DFT results

Task: estimate the HSE06 result for TiVC in I-42d.
Answer: density of states within about 0.4 eV of the Fermi level 0.368 states/eV per atom

Q: What does HSE06+BSE give for KSnGaF6 in P312?
A: The binding energy of the lowest direct exciton is 1.059 eV, the energy of the lowest bright exciton is 4.197 eV and the refractive index at 589 nm with excitons is 1.770.